Computed values

r²SCAN run on In8Te3Se3S2 (Pm), neutral S-on-Se antisite (site 3 of 3), 32-atom cell finished: computed max. energy gap near EF = 0.819 eV, computed HOMO-LUMO energy gap ΔEHL = 0.819 eV